DFT results

beta-quartz GeO2 by PBEsol (remark: doubtful) -> harmonic average of the effective mass of holes over crystal directions 3.485 m₀
filled skutterudite EuOs4Sb12, [111] axis strained by +3%, remaining dimensions unchanged by PBE -> average distance from each atom to its closest neighbor 2.723 Å, distance from antimony to the closest atom in its first coordination shell 2.670 Å, maximum distance from Sb to its first-shell neighbors 3.070 Å
TaNbP2 (Imm2) by MACE-MPA-0+D3(BJ) (machine-learned potential) -> shear modulus (VRH average) 134.5 GPa, Young's modulus (Voigt–Reuss–Hill average) 344.4 GPa, ν (Hill average) 0.280, polycrystalline P-wave velocity 6.896 km s⁻¹, transverse elastic wave velocity in the polycrystal 3.809 km s⁻¹, Debye temperature from elastic constants 511.9 K
ScB2AlN4 (P-42m) by SevenNet-l3i5+D3(BJ) (machine-learned potential) -> elastic constant C11 301.1 GPa, elastic constant C12 184.3 GPa, elastic constant C13 167.9 GPa, elastic constant C33 369.3 GPa, elastic constant C44 -10.95 GPa
Ge5SiN8 (I-4), (001) plane strained biaxially by +2.4% by PBE0@PBE -> computed min. direct gap 4.179 eV
Al2PAs (Pm) by PBE -> polycrystalline P-wave velocity 6.648 km s⁻¹, transverse elastic wave velocity in the polycrystal 3.802 km s⁻¹, Debye temperature from elastic constants 447.8 K
tetragonal SrC2, uniaxial strain ∥ [110]: +1.5% by HSE06@PBE -> computed energy gap 3.0 eV
MgZnO2 (P3m1), uniaxial strain ∥ [0001]: -2% by PBE -> lowest Γ-point phonon frequency excluding acoustic modes (imaginary reported as negative) 132.4 1/cm, mean electronic dielectric constant ε∞ 3.770